[r²SCAN+D3(BJ)] trigonal Nb2VS3Se3 in #156, fixed TaNb2S3Se3 cell: density of states within about 0.2 eV of the Fermi energy = 0.607 states/eV per atom, electron spin polarization in an energy window around E_F = 30.18 %, maximum site-projected spin moment = 1.352 μ_B
[MS-PBEl] tetragonal Ta4Pt5Pd intermetallic in #123, uniaxial strain ε = +1.5% along [100]: density of states within about 0.2 eV of the Fermi energy = 0.644 states/eV per atom
[mBEEF] tetragonal Pt2Ag3 intermetallic in #139: density of states within about 0.2 eV of the Fermi energy = 0.446 states/eV per atom
[LDA] NbRe2S4Se2 in P3m1: density of states within about 0.2 eV of the Fermi energy = 0.725 states/eV per atom
[LDA] trigonal tungsten platinum sulfide (WPtS4) in #164: density of states within about 0.2 eV of the Fermi energy = 0.196 states/eV per atom
[WC] 1T-palladium diselenide, uniaxial strain ∥ [0001]: +2.4%, transverse dimensions constant: density of states within about 0.2 eV of the Fermi energy = 0.407 states/eV per atom, ⟨v_F⟩ = 4.785 10⁵ m/s
[optB88-vdW] cubic V7Co intermetallic in #200: density of states within about 0.2 eV of the Fermi energy = 1.212 states/eV per atom
[rVV10] ZrTiVS6 in Cm, on the lattice of ZrTiVSe6: density of states within about 0.2 eV of the Fermi energy = 0.356 states/eV per atom, electron spin polarization in an energy window around E_F = 99.16 %, maximum site-projected spin moment = 0.999 μ_B
[r2SCAN] tetragonal Ti4WMn5 intermetallic in #123 (remark: doubtful): density of states within about 0.2 eV of the Fermi energy = 0.636 states/eV per atom, electron spin polarization in an energy window around E_F = -66.24 %, modulus of rigidity (Hill average) = 86.45 GPa, Young's modulus (Voigt–Reuss–Hill average) = 218.6 GPa, c11 = 324.0 GPa, c12 = 87.25 GPa
[OFR2] tetragonal MoFe2Pt3 intermetallic in #123, (001) plane strained biaxially by -1.6%: density of states within about 0.2 eV of the Fermi energy = 0.647 states/eV per atom, electron spin polarization in an energy window around E_F = -9.88 %, maximum site-projected spin moment = 2.943 μ_B
[r²SCAN+rVV10] Zr2Nb2Si3 in C2/m: density of states within about 0.2 eV of the Fermi energy = 0.400 states/eV per atom
[rev-vdW-DF2] monoclinic ZrPtSe3Te in #6: density of states within about 0.2 eV of the Fermi energy = 0.220 states/eV per atom
[r2SCAN] trigonal PtNiCu2Al6 intermetallic in #156, (0001) plane strained biaxially by +1%: density of states within about 0.2 eV of the Fermi energy = 0.182 states/eV per atom, strain energy per atom = 2.600 meV atom⁻¹, avg. in-plane stress (+ = tension) = 2.848 GPa
[r2SCAN] monoclinic Ti2W5 intermetallic in #12: density of states within about 0.2 eV of the Fermi energy = 0.776 states/eV per atom
[TM] rhombohedral In5P4As in #166 (remark: doubtful): density of states within about 0.2 eV of the Fermi energy = 0.460 states/eV per atom
[PBEsol] Sr2WTiO6 in C2/m, -0.8% uniaxial strain along [100]: density of states within about 0.2 eV of the Fermi energy = 0.274 states/eV per atom, strain energy per atom = 0.576 meV atom⁻¹, axial stress under uniaxial loading (tensile positive) = -1.885 GPa
[r²SCAN+rVV10] trigonal tin tantalum molybdenum sulfide (SnTaMoS6) in #156, at 4.5 GPa: density of states within about 0.2 eV of the Fermi energy = 0.310 states/eV per atom
[HSE06] orthorhombic IrCuAl2 intermetallic in #67, uniaxial strain ε = -0.8% along [010]: density of states within about 0.2 eV of the Fermi energy = 0.051 states/eV per atom, strain energy per atom = 0.856 meV atom⁻¹, axial stress under uniaxial loading (tensile positive) = -2.561 GPa
[HSE12s] trigonal Sb2Ga2SSe5 in #164, uniaxial strain ε = +1% along [11-20]: density of states within about 0.2 eV of the Fermi energy = 0.104 states/eV per atom
[LDA] hexagonal scandium cobalt boride (ScCo3B2) in #191: density of states within about 0.2 eV of the Fermi energy = 0.505 states/eV per atom
[r²SCAN+SOC] monoclinic Nb2PtS4Se2 in #12: density of states within about 0.2 eV of the Fermi energy = 0.171 states/eV per atom
[HSE06] MnAu6Ag2 in C2/m, +1.2% biaxial strain in the (100) plane: density of states within about 0.2 eV of the Fermi energy = 0.238 states/eV per atom, electron spin polarization in an energy window around E_F = 5.78 %, maximum site-projected spin moment = 4.584 μ_B
[r2SCAN] PdNiGe2 in P21/m, -3.6% uniaxial strain along [001]: density of states within about 0.2 eV of the Fermi energy = 0.296 states/eV per atom, axial stress under uniaxial loading (tensile positive) = -4.179 GPa
[r²SCAN+SOC] rhombohedral zirconium aluminum carbide (Zr5Al2C3) in #166: density of states within about 0.2 eV of the Fermi energy = 0.276 states/eV per atom
[PBEsol+D3(BJ)-ATM] Hg7Al in Fm-3m, on the lattice of Au7Al (remark: doubtful): density of states within about 0.2 eV of the Fermi energy = 0.260 states/eV per atom
[LDA] tetragonal Ti4FeAl5 intermetallic in #123: density of states within about 0.2 eV of the Fermi energy = 0.925 states/eV per atom
[r²SCAN+D3(BJ)-ATM] orthorhombic Hf5C4N in #71: density of states within about 0.2 eV of the Fermi energy = 0.132 states/eV per atom
[HSE06] tetragonal iron cobalt aluminum carbide (Fe2CoAlC) in #123, at 3 GPa: density of states within about 0.2 eV of the Fermi energy = 0.225 states/eV per atom, electron spin polarization in an energy window around E_F = -38.69 %, maximum site-projected spin moment = 2.360 μ_B
[LDA] PtSi4 in Ccce, at 5 GPa: density of states within about 0.2 eV of the Fermi energy = 0.107 states/eV per atom
[r2SCAN] tetragonal NbW4V5 intermetallic in #123, fixed NbW4Mo5 cell: density of states within about 0.2 eV of the Fermi energy = 1.105 states/eV per atom
[vdW-DF-C09] rhombohedral NbZr4C3N2 in #166: density of states within about 0.2 eV of the Fermi energy = 0.232 states/eV per atom
[PBEsol] tetragonal mercury magnesium oxide (HgMg4O5) in #139: density of states within about 0.2 eV of the Fermi energy = 0.045 states/eV per atom